First-principles data

Compound, Symmetry, Case, Method, Result
Ge₃In₂Na₂O₁₂Si, No. 1, -, PBEsol, static dielectric constant 8.9
AgBa₂Cu, No. 160, -1% (112̄0) biaxial strain, BEEF-vdW, "density of states within about 0.2 eV of the Fermi level 0.738 states/eV per atom; mean Fermi velocity 3.478 10⁵ m/s; energy relative to the unstrained cell 0.805 meV/atom; mean in-plane stress, positive in tension -0.288 GPa"